DFT results

DFT-PBEsol predicts that Al6CrZr [P4/mmm] has a crystal density of 4.028 g cm⁻³, an average nearest-neighbor distance of 2.727 angstrom, a lattice parameter a of 3.857 angstrom, a lattice parameter c of 8.455 angstrom and a ⟨dNN⟩ (Zr site, 12-fold coordination) of 2.883 angstrom.
DFT-HSE06 gives AlMg2N4Sb [Pmn21] a crystal density of 4.214 g cm⁻³, an average nearest-neighbor distance of 1.946 angstrom, a lattice parameter a of 6.483 angstrom, a lattice constant b of 5.838 angstrom, a lattice parameter c of 5.276 angstrom and a ⟨dNN⟩ (Al site, 4-fold coordination) of 1.900 angstrom.
DFT-r2SCAN gives V2Ta3Si4 [P21/c] a crystal density of 9.677 g cm⁻³, an average nearest-neighbor distance of 2.471 angstrom, a lattice parameter a of 6.514 angstrom, a lattice constant b of 6.555 angstrom, a lattice parameter c of 6.482 angstrom and a lattice parameter β (conventional cell) of 110.2 °.
DFT-r2SCAN predicts that PdCu2Te6 [P-31m] has a crystal density of 7.664 g cm⁻³, an average nearest-neighbor distance of 2.706 angstrom, a lattice parameter a of 6.978 angstrom, a lattice parameter c of 5.134 angstrom and a ⟨dNN⟩ (Pd site, 6-fold coordination) of 2.705 angstrom.
DFT-PBEsol gives SnWS4 [Pmma] (remark: doubtful: the cells may differ in a second way, such as a distortion that only some of them made, so their differences needn't come from the stated change) a crystal density of 5.888 g cm⁻³, an average nearest-neighbor distance of 2.322 angstrom, a lattice parameter a of 9.429 angstrom, a lattice constant b of 3.202 angstrom and a lattice parameter c of 8.047 angstrom.
rev-vdW-DF2 gives AlFS [P-1] a crystal density of 2.547 g cm⁻³, an average nearest-neighbor distance of 1.994 angstrom, a lattice parameter a of 3.573 angstrom, a lattice constant b of 5.437 angstrom, a lattice parameter c of 5.744 angstrom and a ⟨dNN⟩ (S site, 3-fold coordination) of 2.319 angstrom.
DFT-r2SCAN predicts that Ti4Ru [I4/m] has a crystal density of 6.053 g cm⁻³, an average nearest-neighbor distance of 2.631 angstrom, a lattice parameter a of 7.209 angstrom, a lattice parameter c of 3.089 angstrom and a ⟨dNN⟩ (Ru site, 8-fold coordination) of 2.631 angstrom.
DFT-PBEsol predicts that La3LuCo4Sn2 [Amm2] has a crystal density of 8.740 g cm⁻³, an average nearest-neighbor distance of 2.603 angstrom, a lattice parameter a of 3.972 angstrom, a lattice constant b of 10.02 angstrom, a lattice parameter c of 10.17 angstrom and an average distance from the Co site to the atoms in its nearest-neighbour shell of 2.780 angstrom.
DFT-r2SCAN predicts that La9Rh2Sn3 [P-3m1] has a crystal density of 6.647 g cm⁻³, an average nearest-neighbor distance of 2.935 angstrom, a lattice parameter a of 7.526 angstrom, a lattice parameter c of 9.229 angstrom and a ⟨dNN⟩ (Rh site, 6-fold coordination) of 2.731 angstrom.
DFT-PBEsol predicts that Sc8Ru2ZnCd [I4/mmm] has a crystal density of 5.082 g cm⁻³, an average nearest-neighbor distance of 2.841 angstrom, a lattice parameter a of 4.522 angstrom, a lattice parameter c of 23.64 angstrom and a ⟨dNN⟩ (Cd site, 8-fold coordination) of 2.958 angstrom.
DFT-r2SCAN predicts that Nb3Hf3GeSi2 [P-62m] has a crystal density of 9.758 g cm⁻³, an average nearest-neighbor distance of 2.691 angstrom, a lattice parameter a of 7.147 angstrom, a lattice parameter c of 3.628 angstrom and a ⟨dNN⟩ (Nb site, 11-fold coordination) of 2.980 angstrom.
DFT-r2SCAN gives MgCrO3 [Cmcm] a crystal density of 3.000 g cm⁻³, an average nearest-neighbor distance of 1.821 angstrom, a lattice parameter a of 5.291 angstrom, a lattice constant b of 9.868 angstrom, a lattice parameter c of 5.271 angstrom and an average distance from the Cr site to the atoms in its nearest-neighbour shell of 1.678 angstrom.